Computed values

We ran optB88-vdW on a Ni-for-Pd substitution (Ni_Pd) in ZrPdAl5 (P4/mmm, tetragonal) (1 out of 4) and found that its density of states within about 0.4 eV of the Fermi level is 0.388 states/eV per atom.

When a Si-for-Sb substitution (Si_Sb) in Zn2Sn2P3Sb (C2, monoclinic) (1 out of 4) is calculated with SOGGA11 (remark: doubtful: it includes the strain energy of another functional's geometry), the substitution energy is 0.63 eV.

When S substituting for Te (site 1 of 6) in TiMo3Se2Te6 (P3m1) (1 in 18) is calculated with rVV10, the density of states within about 0.4 eV of the Fermi level is 0.320 states/eV per atom.

When Ir2In3 (0001) (P-3m1, trigonal) (22.0-Å-thick slab) is calculated with DFT (PBEsol), the density of states within about 0.2 eV of the Fermi level is 0.559 states/eV per atom.